Calculated properties

r2SCAN meta-GGA gives an In atom (neighbours O at 2.05, 2.12, 2.13, 2.14 and 2.20 Å; nearest metal In at 3.12 Å; 2.82 Å from the defect) at an O vacancy (charge +1; the missing O was bonded to 3 In; nearest metals In at 2.1 Å, In at 2.3 Å, In at 2.4 Å, In at 2.8 Å and Ga at 3.7 Å) in indium gallium oxide (amorphous, 3 In per 1 Ga) (remark: a learned potential made the glass; it may ionize in a larger cell; this form is never the stable one in HSE06) a s-orbital spin population in the atom's PAW sphere of 0.005 electrons, an atomic p spin population (PAW sphere) of 0.000 electrons and a d contribution to the atomic spin moment inside the PAW sphere of 0.000 electrons.